First-principles data

[r²SCAN] karrooite (MgTi2O5) (Cmcm), +3.6% shear strain between [010] and [100]: calculated VBM–CBM gap = 3.24 eV; vs lab value: unstrained MgTi2O5 (pseudobrookite, Cmcm): band gap = 3.4 eV
[HSE06] RbAuSe (Cmcm), -2% biaxial strain in the (001) plane: calculated VBM–CBM gap = 2.73 eV